{"formula": "Cs2Ce2SnS6", "sg": "C2/m, no. 12", "xc": "r²SCAN+rVV10", "mean Bader charge (Cs) [e]": 0.82, "mean Bader charge (Ce) [e]": 1.96, "mean Bader charge (Sn) [e]": 1.13, "mean Bader charge (S) [e]": -1.11}